How well do first-principles methods describe Na3ZnB5O10 (P21/c)?

Density
- measured: 2.668 g/cm³ (calculated from X-ray cell, X-ray diffraction)
- calculated, r2SCAN: 2.72 g/cm³